Calculated properties

r²SCAN on HSE06 geometries predicts that the Zn_Al-Zn_Al associate in alpha-Al2O3 (charge +1, spin 3/2, about C1 symmetry, nucleus: Zn with 6 O at 1.92 to 2.14 Å, part of the defect, 2.05 Å from the atom with the most spin) (remark: the ground state is unsure) has a quadrupole coupling constant of ⁶⁷Zn of 16.4 MHz and a Voronoi atomic spin population ρ of 0.177 electrons.
DD-PBE0 on HSE06 geometries gives the W_In-Zn_Ga associate in Ga1 In1 O4 Zn1 (#10) (Ga and Zn ordered in rows, charge +1, spin 1/2, on the In site with 6 O at a mean 2.19 Å, about C1 symmetry, nucleus: Zn with 5 O at 1.96 to 2.25 Å, part of the defect, 3.68 Å from the atom with the most spin) a quadrupole coupling constant of ⁶⁷Zn of 20.0 MHz and a Voronoi atomic spin population ρ of 0.000 electrons.
DD-PBE0 on HSE06 geometries gives the Zn_Si-Li_i associate in Si (charge 0, spin 1/2, about C1 symmetry, nucleus: Zn with 4 Si at 2.31 to 2.50 Å and 1 Li at 2.38 Å, part of the defect, 2.5 Å from the atom with the most spin) (remark: probably depends on the cell's size) a quadrupole coupling constant of ⁶⁷Zn of 26.1 MHz and a Voronoi atomic spin population ρ of 0.073 electrons.
DD-PBE0 on HSE06 geometries gives the N_O-Zn_Ga associate in monoclinic Ga2O3 (charge +2, spin 1, on the Ga site with 4 O at a mean 1.84 Å and the O site with 3 Ga at a mean 1.91 Å, about C1 symmetry, nucleus: Zn with 3 O at 1.85 to 1.91 Å and 1 N at 2.20 Å, part of the defect, 2.2 Å from the atom with the most spin) (remark: the ground state is unsure) a quadrupole coupling constant of ⁶⁷Zn of 53.6 MHz and a Voronoi atomic spin population ρ of 0.041 electrons.
PBEsol on HSE06 geometries predicts that Ag on Zn's site next to a vacancy of O in wurtzite ZnO (P63mc) (charge +2, spin 1/2, about Cs symmetry, nucleus: Zn with 4 O at 1.96 to 2.01 Å, 3.28 Å from the atom with the most spin, mean of 2 alike) has a quadrupole coupling constant of ⁶⁷Zn of 5.94 MHz and a Voronoi atomic spin population ρ of 0.006 electrons.